Calculated properties

At the HSE06 ΔSCF on r2SCAN+rVV10 geometries level, a surface Zr atom (bonded to 6 O, and to F of the adsorbate; 0.8 Å below the adsorbate-free surface's top heavy atom; one of 2 alike) beside reacted CF2 (split into CF (on O and Zr) and F (on Zr)) on pristine monoclinic ZrO<sub>2</sub>(-111) (0.75 nm⁻² coverage) (remark: its lab check passed, but had no case like this; other products may be lower; less sure for a transition metal in a compound) shows a zirconium 3d5/2 core-electron binding energy shift (ΔCEBE) from the same level in the substrate of 0.00 eV.